| crystal | space group | theory | density of states within about 0.4 eV of the Fermi level [states/eV per atom] |
|---|---|---|---|
| Hf2ZrNbS8 | Pm | r²SCAN+rVV10+SOC | 0.303 |